Calculated properties

crystal	case	functional	remark	height above the topmost non-hydrogen atom of the adsorbate-free surface [Å]
clean Cu(111) surface	O atom (in C11H10Co2O5; bonded to C; O-C 1.14 Å) of the adsorbed product of the step CCTBA → CO* + C11H10Co2O5* (CCTBA dissociates at its Co-C bond), areal coverage of 1.14 per square nanometer	r²SCAN+rVV10	the product may have lower forms	4.1